Calculated properties

crystal  space group  system  functional  remark  result
(101) surface of α-cristobalite SiO2 with a single-silanol density of 4.9 nm⁻²  -  etch step (*NH)2(*O)SiF + HF(g) + HF(g) → (*NH)2SiF2 + *OH + HF(g) (HF breaking the Si-O back bond, with a second HF as the proton's relay; NH in place of two of the site's O neighbours), 1.63 nm² supercell  RPBE//r²SCAN+rVV10  r2SCAN+rVV10 missed its lab check on barriers; a higher saddle may lie on the way; the saddle covers only a later part of the step  Ea (from the adsorbed state) 2.04 eV; transition-state energy relative to the separated reactants 1.28 eV
baddeleyite-type hafnium dioxide  -  Pb_Hf, charge -1, spin 1/2, about C1 symmetry, nucleus: O with 2 Hf at 2.02 to 2.04 Å and 1 Pb at 2.29 Å, 2.29 Å from the atom with the most spin  DFT-HSE06  this charge is never the stable one  principal component of A(¹⁷O) with the smallest absolute value -13.2 MHz; ¹⁷O principal hyperfine coupling constant (middle by magnitude) -13.4 MHz; largest-magnitude principal value of the ¹⁷O hyperfine tensor -43.9 MHz; core-polarisation term of the isotropic ¹⁷O HFCC 8.27 MHz
amorphous Si3N4 functionalized with NH2 (4.3/nm²) and NH (4.3/nm²)  -  etch step (*N)2(*NH)SiF + HCl(g) → (*N)(*NH)SiClF + *NH (HCl breaking the Si-N back bond (to *N)), central Si with r(Si–F) = 1.61 Å and r(Si–N) = 1.70, 1.78, 1.82 Å before reaction, scissile bond 1.78 Å, A_cell = 1.16 nm²  RPBE//r²SCAN+rVV10  r2SCAN+rVV10 missed its lab check on barriers; a higher saddle may lie on the way; a proton is already shared or passed in the adsorbed state; its edge-sharing tetrahedra may be unusually reactive; one patch of a glass that a learned potential made; one site of one small amorphous model; the saddle covers only part of the step; the surface is metastable, as it has a lower form  Ea (from the adsorbed state) 1.41 eV
amorphous 2:1:3 indium-gallium-zinc oxide  -  O atom (bonded to 1 In and 3 Zn; 3.04 Å from the defect) at interstitial H (charge +1; as a hydroxyl; nearest metals In at 2.7 Å, In at 2.8 Å, Zn at 2.8 Å, Zn at 2.8 Å and Ga at 3.1 Å)  DFT-r2SCAN  not checked against measurements; a learned potential made the glass; includes a lasting rearrangement of the glass; without the cell's charged background, about 0.2 eV higher per unit of positive charge; with the core hole its sign may differ  O 1s BE shift (initial state only) vs. mean O BE of the defect-free film 0.21 eV; ΔEB(O 1s, initial state) with respect to the same site in the defect-free cell 0.06 eV
zirconium diboride (ZrB2)  #191  Zn_i  RPBE on r²SCAN geometries  not checked against measurements; may not be converged with the cell's size; it pushes an atom of B off its site  solution energy of Zn relative to bulk Zn 7.45 eV
homogeneous gas reaction in which Al(CH3)2Cl and SiH2I2 swap ligands to yield Al(CH3)ClI and SiH2ICH3  -  -  CCSD(T)//ωB97X-D3(BJ)  not checked against measurements; its basis overbinds saddles with such heavy atoms, so the barrier is probably too low  enthalpy barrier at 298 K with respect to the free reactants on the singlet potential energy surface 86.4 kJ mol⁻¹
Ta(110) surface, no adsorbates or surface termination groups  -  reaction OMe* → H2C=O* + H* (ligand's decomposition on a metal; following MeOH → OMe* + H), surface cell area 1.23 nm²  RPBE//r²SCAN+rVV10  not checked against measurements  reaction energy -0.12 eV; E_rxn to the product, at the best site located -0.46 eV
amorphous 1:1:2 indium-gallium-zinc oxide  -  O atom (bonded to 1 In, 1 Ga and 2 Zn at 1.86 to 2.43 Å), pristine, quenched model 8  LAK on r²SCAN geometries  such values missed their lab check; a learned potential made the glass  ¹⁷O C_Q 2.83 MHz
2H-aluminum nitride  -  Sc_Al-H_i, charge 0, spin 1/2, about Cs symmetry, nucleus: H with 2 Al at 2.01 Å, 1 Sc at 2.03 Å and 3 N at 2.09 to 2.15 Å, part of the defect and with the most spin  r²SCAN on HSE06 geometries  this charge is never the stable one  isotropic ¹H HFCC a_iso 1088 MHz; ¹H dipolar hyperfine coupling T (A∥ = a_iso + 2T) 2.25 MHz; Voronoi spin population of the atom 0.505 electrons
alpha-aluminium oxide  #167  Mg_Al-Zr_Al, charge +1, spin 1/2, about C1 symmetry, nucleus: Zr with 6 O at 1.98 to 2.18 Å, part of the defect, 4.33 Å from the atom with the most spin  DD-PBE0 on HSE06 geometries  the isotropic part is numerically unsure by about 3 MHz; the isotropic part lacks core polarization  ⁹¹Zr isotropic hyperfine coupling constant -0.40 MHz
amorphous 2:3:1 indium-gallium-zinc oxide  -  O atom (bonded to 2 Ga and 1 Zn; 1.89 Å from the defect) at interstitial H (charge +1; as a hydroxyl; nearest metals Ga at 2.4 Å, In at 2.5 Å, Ga at 2.5 Å, Ga at 2.8 Å and Ga at 3.0 Å)  LAK on r²SCAN geometries  such values missed their lab check; a learned potential made the glass; includes a lasting rearrangement of the glass  ¹⁷O C_Q 3.86 MHz
ruthenium metal (Ru)  #194  interstitial H paired with interstitial O, pair at 4.86 Å in a cell of 96 lattice sites, no bridging host atoms, 6 Ru in the first shell of H, 4 in that of O  PBEsol on rescaled r²SCAN geometries  not checked against measurements  binding energy (positive for attraction) -0.010 eV
a-InGaZnO4 (low density, 5.24 g/cc)  -  O atom (neighbours Ga at 2.05 Å (which has 5 O), In at 2.16 Å (5 O), In at 2.21 Å (4 O), In at 2.23 Å (5 O); 2.44 Å from the defect) at an O vacancy (charge 0; the missing O was bonded to 2 In and 1 Ga; nearest metals In at 2.4 Å, In at 2.5 Å, Ga at 3.1 Å, Ga at 3.4 Å and In at 3.5 Å), 1 eV broadening, energies calibrated against the measured ZnO peak  LAK with a full core hole on r²SCAN geometries  not checked against measurements; a learned potential made the glass  O K-edge absorption cross section at the 1st of 3 peaks 1.07 Mb; absolute height of the 2nd of 3 peaks in the oxygen K-edge absorption spectrum 0.86 Mb; σ_peak (O K-edge XAS, peak 3 of 3) 0.46 Mb
indium gallium oxide (amorphous, 2 In per 1 Ga)  -  In atom (bonded to 5 O at 2.05 to 2.21 Å), pristine, quenched model 7  r²SCAN with semicore states  such values missed their lab check, which had only other elements; a learned potential made the glass  ¹¹⁵In quadrupole coupling C_Q (eQV_zz/h) 196 MHz
sphalerite zinc(II) selenide  -  Al_Zn-N_Se, charge 0, atom: N with 1 Al at 1.85 Å and 3 Zn at 2.02 Å, part of the defect  PBEsol ΔSCF on r²SCAN geometries  such values missed their lab check  N 1s core-level binding energy shift relative to substitutional N on the Se site in charge state -1 0.65 eV
initially bare 4H-SiC(11-20), after adsorbing 11.2 HF per nm²  -  1.07 nm² cell  r²SCAN+rVV10  a rebuilt layer, which a real surface needn't reach; from a provisional projection  mean ICOHP in the starting surface of the carbon–silicon back bonds that remain intact, surface C subsequently bonded to 1 added H -8.21 eV; post-modification mean ICOHP of surviving back bonds to Si at surface C bonded to 1 added H -7.45 eV